Relaxed structures from a DFT study of the aqueous oxidation of the Ge-Ge bond of Ge(OH)3-GeH3 (a cluster model of germanium) by H2O2 with NH3; 3 further explicit waters, its parts already together, multistep oxidation

They can include metastable forms and fragments. Learned potentials proposed many of the starting structures.

The reactants' complex (2 Ge, 17 H, 1 N and 8 O atoms, singlet), relaxed in B3LYP-D4 in a continuum of water:
28
pbc="F F F"
O 0.503 2.06 -0.033
Ge 0.912 0.364 -0.535
O -0.41 0.003 -1.683
O 0.497 -0.669 0.892
Ge 3.185 0.052 -1.363
O -2.053 -1.11 1.55
O -2.625 0.209 1.657
N -0.481 -2.567 -2.446
O 1.271 0.368 3.293
O -2.859 0.838 -0.914
O -0.705 2.086 2.476
H 1.255 2.666 -0.13
H -0.428 -0.978 -1.979
H 0.917 -0.353 1.733
H 3.437 1.082 -2.474
H 3.275 -1.38 -1.909
H 4.152 0.258 -0.189
H -1.101 -0.928 1.3
H -2.789 0.458 0.698
H -0.698 -2.692 -3.438
H -1.185 -3.094 -1.923
H 0.415 -3.032 -2.281
H 0.584 1.064 3.131
H 2.115 0.844 3.315
H -1.977 0.518 -1.247
H -3.519 0.307 -1.385
H -0.274 2.197 1.598
H -1.415 1.432 2.287

The products' complex (2 Ge, 17 H, 1 N and 8 O atoms, singlet), relaxed in B3LYP-D4 in a continuum of water:
28
pbc="F F F"
O -2.032 -1.735 -0.476
Ge -0.684 -0.799 -1.169
O -0.858 -1.201 -2.911
O -0.676 0.898 -0.827
Ge 2.526 -1.349 -1.123
O 1.046 2.14 -2.482
O 0.81 -1.585 -0.551
N 1.05 1.411 1.19
O 0.586 -1.225 2.226
O -2.185 -0.81 2.136
O -2.394 1.656 1.039
H -2.161 -1.512 0.476
H -0.301 -0.631 -3.466
H 0.389 1.276 0.36
H 3.338 -2.32 -0.257
H 2.91 0.12 -0.875
H 2.57 -1.704 -2.618
H 0.388 1.694 -1.88
H -0.388 -1.129 2.31
H 0.998 0.539 1.758
H 0.767 2.218 1.753
H 2.009 1.548 0.857
H 0.714 -1.498 1.29
H 1.876 1.672 -2.308
H -2.875 -1.032 2.779
H -2.357 0.127 1.85
H -3.262 1.835 0.649
H -1.803 1.396 0.269

An intermediate (2 Ge, 17 H, 1 N and 8 O atoms, singlet), relaxed in B3LYP-D4 in a continuum of water:
28
pbc="F F F"
O -1.44 -1.503 2.473
Ge -1.137 -1.476 0.674
O 0.689 -1.324 0.319
O -1.125 -3.366 0.605
Ge -2.676 -1.228 -1.214
O -0.809 1.168 2.023
O -1.231 0.559 0.769
N 0.003 1.88 -1.277
O 1.028 -0.584 -2.32
O 1.859 0.714 1.587
O 2.336 2.923 0.045
H -1.35 -0.586 2.795
H 1.096 -2.204 0.38
H -0.753 -3.746 1.416
H -4.124 -1.179 -0.69
H -2.534 -2.434 -2.163
H -2.393 0.064 -2.002
H 0.179 1.111 1.973
H -0.53 1.434 -0.478
H 0.365 1.107 -1.87
H 0.813 2.409 -0.896
H -0.605 2.496 -1.823
H 0.966 -0.901 -1.386
H 1.975 -0.579 -2.523
H 1.545 -0.107 1.118
H 3.144 2.822 -0.479
H 2.408 0.412 2.326
H 2.299 2.12 0.619
